## an O vacancy with added H near the interface of amorphous Al2O3 on bixbyite In2O3(001), 5.2 Å into the amorphous Al2O3 from interface 1
hybrid DFT (HSE06) results
remark: one site in one model; shallow levels aren't counted; the passivant doesn't stay bonded at the defect; includes a wider rearrangement of the stack
equilibrium charge state at any Fermi energy within the band gap of bixbyite-phase In₂O₃: 3 e

## Pmn21-HfO₂ (polar orthorhombic) as a freestanding (101) slab 4 cation layers thick, indexed on a 3.4 × 5.1 × 3.8 Å cell, bare, faces named by its polarization as cut
LDA on r²SCAN+rVV10 geometries results
remark: not checked against measurements; the film left that phase as it relaxed, and what it became depends on the search
surface excess energy per unit area relative to the parent crystal, averaged over both sides: 1.701 J/m2
ΔE vs. bulk monoclinic (P21/c): 794.7 meV per cation
vacuum level step across the film (positive-polarization side minus negative-polarization side): 0.00 eV

## CrB-type VB in Cmcm
PBEsol + Boltzmann transport results
remark: the same calculation in r2SCAN missed its lab check
electron-phonon resistivity at 673 K along [100]: 33.6 μΩ·cm
phonon-limited electrical resistivity along b at 673 K: 23.0 μΩ·cm
electrical resistivity due to phonon scattering at 673 K, current along c: 23.1 μΩ·cm
direction-averaged phonon-limited resistivity at 673 K: 25.7 μΩ·cm

## reaction GeF₃Br(g) + e⁻ → GeF₂Br⁺(g) + F⁻(g) + e⁻
ωB97M-V//ωB97X-D3(BJ) results
remark: not checked against measurements
thermochemical threshold Eth(0 K): 10.97 eV

## Ru₂Si in Pnma, native Ru interstitial, having pushed one Si off its site
RPBE + defect scattering theory results
remark: not checked against measurements; less reliable, as a host atom has left its site; may depend on the cell's size
Δρ0,avg/c in the dilute limit: 112 μΩ cm per at.%

## a 5-atom Mo cluster on bare MgO(100), unreacted with the surface
r²SCAN+rVV10 results
remark: this method missed its lab check; the flat form isn't level
energy of the heaped or upright form less the flat-lying form: -1.01 eV

## gaseous Pd(CO)4⁺, doublet, cation of: tetracarbonylpalladium
ωB97X-D3(BJ) results
stockholder (Hirshfeld) charge on Pd: 0.58 e
Hirshfeld charge on each CO ligand: 0.10 e
Hirshfeld spin population ρ_spin(Pd): 0.70
spin population per CO ligand (Hirshfeld): 0.08

## Cl substituting for Si at the (110) twin boundary in MnP-type NiSi, 1.47 solute atoms per nm²
DFT (r2SCAN) results
remark: not checked against measurements
E_seg (best site, relative to the matching site in bulk NiSi, negative if bound): -0.49 eV

## fluorinated (110) surface of rutile SnO₂ bearing 4.7 terminal and 4.7 bridging F atoms per nm², following uptake of 4.7 HF molecules per nm², removal of one surface atom as SnF4(g), 1.29 nm² cell
r²SCAN+rVV10 results
remark: not checked against measurements; a rebuilt layer, which a real surface needn't reach; an upper bound; sensitive to the slab's thickness
ΔE_rem (minimum over sites found, any ligands supplied by the surface): 1.67 eV

## HfC in Fm-3m, one H atom captured by the C monovacancy, H next to 6 Hf, including the vacancy's formation, H taken from H2 gas, removed C referred to the pure element
RPBE on rescaled r²SCAN geometries results
remark: not checked against measurements
solution energy without ZPE correction: 0.50 eV
energy of dissolution (r2SCAN ZPVE included): 0.50 eV

## monoclinic ZrO2 in P21/c, Cl on O's site next to interstitial O, charge +1, on the O site with 3 Zr at 2.05 to 2.16 Å
DFT (r2SCAN) results
remark: such values missed their lab check
initial-state O 1s BE shift vs. pristine bulk (one atom, 3.3 Å from defect center): 0.34 eV
oxygen 1s initial-state core-level shift (CLS) in binding energy with respect to the pristine crystal, for the one atom with the lower value among 2 inequivalent types 3.5 Å from the center of the defect: -0.03 eV
initial-state O 1s core-level binding energy shift relative to the pristine crystal for an atom 3.5 Å from the defect center (higher value of 2 inequivalent site types at that distance): 0.03 eV
average initial-state O 1s core-level shift (CLS, binding-energy scale) from pristine bulk for 2 atoms in the shell 3.6 Å from the defect center, lower in value of the shell's 2 environments: 0.07 eV
initial-state O 1s core-level binding energy shift relative to the pristine crystal for an atom 3.6 Å from the defect center (higher value of 2 inequivalent site types at that distance): 0.25 eV
initial-state O 1s BE shift vs. pristine bulk (one atom, 4.1 Å from defect center): 0.04 eV

## the reaction cyclo[CH(SiCl)CHCHCHCH]* → (Cp)* + SiCl* on Si-terminated C49-TiSi2(021) (axes a < c < b)
optB88-vdW//rev-vdW-DF2 results
remark: the same calculation in rev-vdW-DF2 missed its lab check
activation energy from the adsorbed reactant: 0.64 eV

## beta-Si₃N₄ in P6₃/m, Hf atom occupying a Si lattice site, charge 0, atom: N with 3 Si at 1.76 to 1.77 Å and 1 Hf at 2.85 Å, 2.8 Å from the defect
PBEsol ΔSCF on r²SCAN geometries results
remark: such values missed their lab check
N 1s core-level shift relative to the same site in the perfect crystal: 0.36 eV
N 1s core-level binding energy shift relative to the average over N sites in the perfect crystal: 0.45 eV

## Si(001)/SiO₂/HfO₂ stack, Si atom (bonded to 1 H at 1.46 Å and 3 O at 1.61 to 1.62 Å; bonded to the added H; 2.9 Å into the amorphous SiO2 from the SiO2/HfO2 interface nearest the channel's upper face) at interstitial H (charge -1; 2.2 Å into the amorphous SiO2 from the Si/SiO2 interface at the channel's upper face) in a stack
PBEsol ΔSCF on HSE06 geometries results
remark: atoms' shifts narrowly missed their lab check; one small model of the interface; includes a wider rearrangement of the stack; the frozen core made Si's shifts 12% too large in test molecules; includes this model's interface dipole
Si 2p BE shift (zero at the mean line inside defect-free Si): 2.79 eV
initial-state contribution to the Si 2p core-level shift relative to the mean line position inside the defect-free Si: 0.76 eV
Si 2p final-state shift, referenced to the mean peak position in the interior of the pristine Si: 2.03 eV

## polar Pca2₁ ZrO₂ containing Sr on 3.12% of cation sites together with compensating O-site vacancies on 1.56% of O sites, (111) film at -1% biaxial strain, one quasi-random Zr31SrO63 cell
r²SCAN+rVV10 results
cell volume per cation: 33.76 Å^3
average anion off-centering along the polar direction, relative to the fluorite sites: 0.289 Å
in-plane film stress, averaged over the two in-plane directions (tensile > 0): -3.7 GPa

## H_i in a-In-Ga-Zn-O (In:Ga:Zn = 1:1:2), 162-atom sample no. 1
HSE06 (relaxed in HSE06) + transition-state theory with r²SCAN prefactors results
remark: a learned potential made the glass; the activation energy is too high, to judge by measurements
activation energy for defect diffusion (charge +1, 100–400 °C): 1.20 eV
log₁₀(D₀ / cm² s⁻¹) for charge state +1, 100–400 °C: -1.6